First-principles data

compound & symmetry & case & functional & result \\
\hline
FeRh$_{2}$Pt & I-4m2, #119 & - & r²SCAN & reflectance (λ = 450 nm) 71 %; reflectance (λ = 550 nm) 72 %; reflectance (λ = 633 nm) 73 %; reflectance (λ = 650 nm) 73 % \\
KNbF$_{6}$ & P4$_{2}$/mcm, #132 & - & r²SCAN & NN Nb–F separation 1.90 Å; NN K–F separation 2.60 Å \\
Cs3Ag3Sb2 & R-3m & - & r2SCAN+rVV10 & electron effective mass m$_{n}$* (density of states) 0.43 m_0; effective density of states in the conduction band at 300 K 7.1e+18 cm^-3; energy distance from the lowest conduction band to the next 0.31 eV; hole effective mass m$_{h}$* 0.89 m_0; density-of-states mass m$_{d}$* for holes 3.3 m_0; valence band effective density of states N$_{v}$ at 300 K 1.5e+20 cm^-3 \\
CsTmZnSe3 & Cmcm & - & r2SCAN+rVV10 & mean Cs Bader volume 37.0 Å³; mean Tm Bader volume 14.9 Å³; mean Zn Bader volume 14.0 Å³; mean Se Bader volume 35.8 Å³ \\
monoclinic HfO2 & P21/c & - & r²SCAN & n(Hf 5d) per atom summed over filled states 1.7; band center ε_5d − E$_{VBM}$ of occupied Hf states -3.42 eV; n(O 2p) per atom summed over filled states 4.9; band center ε_2p − E$_{VBM}$ of occupied O states -2.42 eV \\
MgRh$_{2}$Si & Fm-3m, #225 & - & r²SCAN & Rh 4d PDOS at E$_{F}$ (states/eV/Rh atom) 0.31; Si 3p PDOS at E$_{F}$ (states/eV/Si atom) 0.22 \\
Sc$_{3}$CoIn$_{3}$Sn$_{2}$ & P-62m, #189 & 119Sn Mössbauer parameters & r²SCAN & δ(Sn) relative to CaSnO$_{3}$ or SnO$_{2}$ 1.76 mm/s; quadrupole splitting (QS) at the Sn site 0.91 mm/s; Sn-site V$_{zz}$ -11.0 ×10²¹ V/m²; EFG asymmetry (Sn) 0.00 \\
C12H9NO3S2 & P-1 & - & r2SCAN+rVV10 & calculated lowest direct bandgap 2.17 eV \\
Pu$_{2}$TeF$_{4}$ & R-3m, #166 & - & r2SCAN+U & calculated electronic band gap 0.75 eV \\
La$_{4}$FeAu & C2/c, #15 & - & r²SCAN & abs(m$_{spin}$) on La (SOC) 0.18 μB; abs(m$_{spin}$) on Fe (SOC) 2.32 μB; total spin moment (SOC included) 0.60 μB per formula unit \\
CaCeCuSe3 & Cmcm & - & r2SCAN+rVV10 & atomic volume 24.4 Å^3/atom \\
In$_{2}$Te$_{2}$S & Imm2, #44 & - & r2SCAN+rVV10 & K$_{0}$ 25 GPa \\
CsPuSnI$_{6}$ & P312, #149 & - & r2SCAN+U & magnetisation μ$_{0M}$ 0.12 T \\
BaAgTe$_{2}$ & P4/nmm, #129 & - & r2SCAN+rVV10 & electronic DOS at the Fermi energy 0.12 per eV per atom \\
Ca2LaIn & P4/mmm & - & r²SCAN & formation energy -0.33 eV atom⁻¹ \\
Y2Re3Si5 & P4/mnc & - & r²SCAN & electronic DOS at the Fermi energy 0.35 per eV per atom \\